formula, space group, case, theory, remark, result
MgZnS2, P3m1, +1% uniaxial strain along [1-100], RS-DDH, -, calculated direct band gap 4.093 eV
Sr2TiZrO6, C2/m, -, MACE-MPA-0 (machine-learned potential), -, formation energy -3.3 eV per atom
Ba2SiAl, R3m, lattice fixed to that of Ba2GaAl, r²SCAN, -, basal-plane resistivity scaling figure of merit (ρ_0λ) 20.73 10⁻¹⁶ Ω m²; ρ × λ parallel to the c axis 43.15 10⁻¹⁶ Ω m²
Sr2LaTaO6, C2/m, lattice fixed to that of Ba2LaTaO6, HSE06+BSE, doubtful, binding energy E_b of the lowest-energy direct exciton 0.745 eV; E_opt (first bright exciton) 4.754 eV; index of refraction at 589 nm (excitons included) 2.136
InGa3Sb4, Pmm2, -, TASK, -, harmonic mean of the directional hole effective masses 0.070 m_e
NaTlIn2Cl4, P2/m, -, DD-RSH-CAM, -, calculated E_g 2.8 eV
RaCu2Cl6, Immm, on the lattice of RaAg2Cl6, r²SCAN, -, density of electronic states g(E) within roughly 0.2 eV on either side of the Fermi level 0.445 states/eV per atom
Au3Pd, P63/mmc, -, r²SCAN+rVV10, -, density of electronic states g(E) within roughly 0.2 eV on either side of the Fermi level 0.293 states/eV per atom
KNa4CuO2Se, P4/mmm, "uniaxial strain ∥ [001]: +3%, transverse dimensions constant", HSEsol, -, calculated E_g 2.6 eV
HfPdCu, I4mm, -, LDA, doubtful: it includes the strain energy of another functional's geometry, formation energy -0.6 eV per atom
V3N2, R-3c, -, MACE-MPA-0 (machine-learned potential), -, formation energy -1.1 eV per atom
In4Al3P6As, Cm, -, PBEsol, -, formation energy -0.3 eV per atom
PtGaGe, F-43m, -, r²SCAN+SOC, -, density of electronic states g(E) within roughly 0.4 eV on either side of the Fermi level 0.281 states/eV per atom
ZnGa2STeSe2, P1, -, PBEsol+D3(BJ), -, m_e* 0.15 m_e
YRuGeSi2, Fmm2, -, r²SCAN+SOC, -, calculated E_g 0.0 eV
K2MgH3F, Immm, biaxially strained by +1% in the (001) plane, DD-PBE0, -, calculated direct band gap 6.732 eV